DFT results

r²SCAN run on Cs2Rb3IO6 (space group C2/m) finished: elastic modulus c46 = -3.3 GPa
r²SCAN+rVV10 run on Tl3SCl (space group C2/m) finished: E_above_hull = 60 meV per atom, atomization energy per atom = 2.97 eV/atom, ρ = 7.58 g/cm^3, ΔH_f (incl. SOC) = -0.603 eV/atom